Calculated properties

Calculations on Cu7Zn (P2/m) (-0.8% biaxial strain in the (001) plane) with PW91 (remark: doubtful: it includes the strain energy of another functional's geometry) yield an E_strain of 0.696 meV atom⁻¹. Calculations on Cd3Hg3S5Se (P3m1, No. 156) ((0001) biaxial strain, ε = -2%) with DFT (PBEsol) yield an E_strain of 6.367 meV atom⁻¹ and a mean in-plane stress (negative in compression) of -1.882 GPa.